| crystal | case | functional | shortest bond length from Y to F [Å] | longest bond length from Y to F [Å] | bond length from Y to hydroxide [Å] | shortest bond length from Y to water [Å] | longest bond length from Y to water [Å] |
|---|---|---|---|---|---|---|---|
| [YF<sub>2</sub>(OH)(H<sub>2</sub>O)<sub>4</sub>](aq) | capped octahedral, singlet | B3LYP-D4/C-PCM with no outer waters | 2.130 | 2.136 | 2.212 | 2.483 | 2.521 |